Simulation summary

1. TaWMoCo5 (Amm2): DFT (r2SCAN) (remark: doubtful) formation enthalpy 0.1 eV per atom
2. Sr2IrCu (R3m): PET-OMat-S (machine-learned potential) formation enthalpy -0.2 eV per atom
3. RhPt7 (Fm-3m): DFT (r2SCAN) formation enthalpy 0.0 eV per atom
4. Co2Cu3 (R-3m): hybrid DFT (HSE06) formation enthalpy 0.0 eV per atom
5. MgLa2MnO6 (R-3): rVV10 formation enthalpy -3.1 eV per atom
6. BaBiPO6 (P312): DFT-LDA formation enthalpy -2.1 eV per atom
7. Y8C2BiAs3 (Amm2): BEEF-vdW (remark: doubtful: it includes the strain energy of another functional's geometry) formation enthalpy -0.8 eV per atom
8. In2Ga3Al2P7 (R3m): DFT (PBEsol) formation enthalpy -0.4 eV per atom
9. Bi12HfO20 (I23): hybrid DFT (HSE06) formation enthalpy -1.4 eV per atom
10. C5As4 (R3c): PET-MAD-S 1.6+D3(BJ) (machine-learned potential) formation enthalpy 1.4 eV per atom
11. KMgCuS2 (P2/c): DFT (PBEsol) formation enthalpy -1.0 eV per atom
12. Sc5Ag4Sn (P4/mmm): MS2 (remark: doubtful: it includes the strain energy of another functional's geometry) formation enthalpy -0.4 eV per atom
13. Ba2C2I (C2/c): DFT (PBEsol) formation enthalpy -0.6 eV per atom
14. Sn2N2BrI (Pmm2): PET-OMAD-S+D3(BJ) (machine-learned potential) formation enthalpy -0.3 eV per atom
15. SrAg2Al2 (P4/nmm): hybrid DFT (HSE06) formation enthalpy -0.2 eV per atom
16. Pb4MnSe2Te3 (I4mm): PET-OMat-S (machine-learned potential) (remark: not the ground state) formation enthalpy -0.4 eV per atom
17. EuPtAs2 (Cmcm): PET-OMat-S (machine-learned potential) formation enthalpy -0.9 eV per atom
18. V5Ta3 (P4/mmm): OFR2 formation enthalpy 0.0 eV per atom
19. LaAgBiF (P4/nmm): DFT (PBEsol) formation enthalpy -1.7 eV per atom
20. CoPt4Ni3Si4 (Pm): BEEF-vdW (remark: doubtful: it includes the strain energy of another functional's geometry) formation enthalpy -0.5 eV per atom
21. Ca2RuAu3O6 (C2/m): DFT (PBEsol) (remark: doubtful) formation enthalpy -1.4 eV per atom
22. MnIrCoPb (F-43m): DFT (r2SCAN) formation enthalpy 0.1 eV per atom
23. Hf2OCl5 (I4/mmm): SevenNet-l3i5 (machine-learned potential) formation enthalpy -2.0 eV per atom
24. AgCu4Sn (F-43m): DFT (PBEsol) formation enthalpy 0.0 eV per atom
25. Co2CuPtTi2Si6 (Pm): MACE-MPA-0 (machine-learned potential) (remark: doubtful: the cell's symmetry or starting geometry may have kept it from a lower structure) formation enthalpy -0.3 eV per atom
26. AlB4N3P2 (Fmm2): MACE-MPA-0 (machine-learned potential) (remark: doubtful: it includes the strain energy of another functional's geometry) formation enthalpy -0.3 eV per atom
27. TiFePtZn (F-43m): MACE-MPA-0 (machine-learned potential) formation enthalpy -0.5 eV per atom
28. MoWIr2Co4 (Amm2): MACE-MPA-0 (machine-learned potential) formation enthalpy -0.1 eV per atom
29. TaSeS (Pm): PET-OMat-S (machine-learned potential) (remark: doubtful: it includes the strain energy of another functional's geometry) formation enthalpy -0.9 eV per atom
30. NiAuPd3In (P-6m2): DFT (PBEsol) formation enthalpy -0.2 eV per atom
31. Mn6FeGaC2 (Fm-3m): hybrid DFT (HSE06) (remark: doubtful: it includes the strain energy of another functional's geometry) formation enthalpy 0.3 eV per atom
32. Ta8BP3 (P422): DFT-LDA (remark: doubtful: it includes the strain energy of another functional's geometry) formation enthalpy -0.7 eV per atom